formula	space group	case	theory	remark	result
the aqueous oxidation of the Si-Ge bond of SiHF2-GeH3 (a cluster model of SiGe) by peracetic acid	-	3 further explicit waters, etchant at 1 mol/L, multistep oxidation	ωB97M-V/SMD//B3LYP-D4	this method missed its lab check	electronic energy of the entrance-channel complex relative to the separated-reactant asymptote -31.4 kJ/mol; electronic energy of TS1 (Si–O bond formation and H transfer) relative to the separated reactants -16.7 kJ/mol; electronic energy change on forming the intermediate adduct from the isolated reactants -30.3 kJ/mol; electronic energy of the second transition state relative to the separated reactants (Ge-O forms, Si-Ge breaks, O-O breaks and H transfer) -5.9 kJ/mol; electronic energy of the product complex relative to the isolated reactants -520.4 kJ/mol
cubic Cu	#225	cleavage along a (111) plane doped with Cd at Cu sites, cadmium sheet concentration 4.52/nm², equivalent to 1 in every 4 primitive planar cells, neutral supercell, split at an interlayer distance of 2.06 Å and then relaxed, Cd on the exposed face	r2SCAN	-	net Bader charge of cadmium 0.22 e; shortest cadmium-copper distance 2.645 Å; Cd height above the topmost host atom 0.78 Å